First-principles data

## t-HfO2 (101) slab in vacuum (P42/nmc, 5 cation layers), indexed in a 3.6 × 3.6 × 5.2 Å basis, double-sided NH3 adsorption, 1 per side per 45 Å² cell
r2SCAN+rVV10 results
remark: not checked against measurements; it may have no barrier to the lower form; sensitive to the arrangement of H; only metastable; the k-mesh can miss a band edge
mean IE of the two faces: 5.77 eV
average electron affinity (EA) of the top and bottom surfaces: 1.01 eV
calculated energy band gap (counting any surface states): 4.8 eV

## unsupported 6-cation-layer (010) slab cleaved from ferroelectric o-ZrO2 (Pca21), c as the polar axis, 1 O removed from each side per 27 Å² cell, 2 F added for every O removed
one-shot HSE06 on r2SCAN+rVV10 orbitals and geometries results
remark: not checked against measurements; the k-mesh can miss a band edge
mean IE of the two faces: 9.66 eV
average electron affinity (EA) of the top and bottom surfaces: 3.97 eV
calculated energy band gap (counting any surface states): 5.7 eV

## free-standing Hf0.5Zr0.5O2 slab (parent phase: monoclinic P21/c, orientation: (100), cation layers: 6), Hf/Zr on alternate atomic planes, both surfaces substituted, each with 1 × (3 O → 2 N) per 27 Å² cell
one-shot HSE06 on r2SCAN+rVV10 orbitals and geometries results
remark: this method missed its lab check; the k-mesh can miss a band edge
IP (bulk VBM, average of both sides): 6.68 eV